First-principles data

compound & space group & system & functional & result \\
\hline
In₂SSe₂ & I4₁md & cadmium on the indium site (Cd_In), 1 in 12 & r²SCAN & unit-cell parameter a 7.440 Å; c-axis length 12.22 Å; average distance from the impurity site to the 4 nearest atoms 2.648 Å; relative change in volume per atom -0.626 % \\
CoNi₂Al₃ & P4/mmm & - & GGA-PBEsol & unit-cell parameter a 2.844 Å; c-axis length 17.17 Å \\
Ge₄SiC & I4̄m2 & gallium on the germanium site (Ga_Ge) (next to 2 C and 2 Ge), 1 in 20 & r²SCAN & unit-cell parameter a 3.693 Å; c-axis length 16.13 Å; average distance from the impurity site to the 4 nearest atoms 2.290 Å; relative change in volume per atom -0.258 % \\
CuB4O7 & Cmcm & - & r²SCAN & unit-cell parameter a 10.80 Å; b-axis length 6.476 Å; c-axis length 5.108 Å \\